First-principles data

Within r2SCAN meta-GGA, fcc Rh Σ11 (113)[1-10] symmetric tilt grain boundary containing B solute (substitutional at a Rh site 0.3 Å from the GB plane, one solute per 0.84 nm²) (remark: this method missed its lab check; the solute relaxes over 1 Å off that site) is found to have a segregation energy with respect to the interstitial solute in bulk Rh (negative if bound) of 0.45 eV.